Simulation summary

- GaAlSb2 (space group P-4m2), Ru on Ga's site, an ordered alloy: DD-RSH-CAM (remark: a charge may not be stable) lowest stable charge -2 e
- In3AlAs4 (space group P-43m, #215), bismuth replacing indium, alloy with ordered site occupancies: HSE06 lowest stable charge 0.00 e
- ordered inverse spinel zinc orthostannate (space group P4122, #91), lithium replacing zinc, site 4a, first coordination shell 6 × O, average site–O distance 2.12 Å: DD-RSH-CAM (remark: this method missed its lab check) lowest stable charge -1 e
- Mg3CdTe4 (space group P-43m), K on Cd's site, an ordered alloy: HSE06 (remark: a lower state may be missing; a further charge may be stable; not checked against measurements) lowest stable charge -1 e
- tetragonal BaTiO3 (space group P4mm), Mn on Ba's site: DD-RSH-CAM (remark: the perfect host is probably unstable at 0 K; this method missed its lab check) lowest stable charge -1 e
- orthorhombic antimony selenide (space group Pnma, #62), interstitial arsenic: HSE06 (remark: a lower state may be missing; a charge may not be stable; a further charge may be stable; this method missed its lab check) lowest stable charge -3 e
- trigonal Te (space group P3121), interstitial Fe: r2SCAN+rVV10 with HSE06 band edges (remark: a lower state may be missing; a further charge may be stable; this method missed its lab check) lowest stable charge 0.00 e
- GaAl3P4 (space group P-43m, #215), interstitial silicon, alloy with ordered site occupancies: DD-RSH-CAM (remark: a lower state may be missing; a charge may not be stable; a further charge may be stable; this method missed its lab check) lowest stable charge -2 e
- Al4Sb3As (space group P-43m, #215), hydrogen replacing arsenic, alloy with ordered site occupancies: r2SCAN+rVV10 with HSE06 band edges (remark: a charge may not be stable) lowest stable charge -2 e
- α-arsenic triselenide, interstitial gold: r2SCAN+rVV10 with HSE06 band edges (remark: a lower state may be missing) lowest stable charge -1 e
- rhombohedral LaAlO3 (space group R-3c), Co on Al's site: HSE06 (remark: this method missed its lab check) lowest stable charge -2 e
- InAl3P4 (space group P-43m), Sr on In's site, an ordered alloy: DD-RSH-CAM (remark: a further charge may be stable; this method missed its lab check) lowest stable charge -1 e
- adatom of H on the S face on free-standing monolayer MoSSe (Janus 2H): HSE06 lowest stable charge 0.00 e
- orthorhombic YF3 (space group Pnma), H on F's site, on the 8d site with 3 Y + 8 F neighbours at a mean 2.55 Å: HSE06 (remark: a charge may not be stable; a further charge may be stable; the carriers may be the host's own) lowest stable charge -4 e
- ZnTe (space group F-43m), vanadium (V, which isn't a vacancy) on Zn's site: HSE06 (remark: a charge may not be stable; this method missed its lab check) lowest stable charge -1 e